Compound  Space group  Case  Theory  Peak thermoelectric power factor per relaxation time at 300 K for a thermopower magnitude of 100 μV/K or more [×10¹⁰ W/(m K² s)]
Zn5TeSe4  I-4m2  holes  HSE06+SOC  3.8